ordered Al0.5InGa0.5SSe2 [P1] by AM05 -> volume 26.5 Å³ per atom
ordered In0.8Al0.2P0.8Sb0.2 [R3m] by HSE06 hybrid DFT -> calculated band gap 0.93 eV
CsZnP [P63/mmc] by PET-OMat-S+D3(BJ) (machine-learned potential) (remark: without LO-TO splitting) -> top optical phonon 308 cm⁻¹
V2Co [I4/mcm] by HSE06 hybrid DFT (remark: without LO-TO splitting) -> top optical phonon 359 cm⁻¹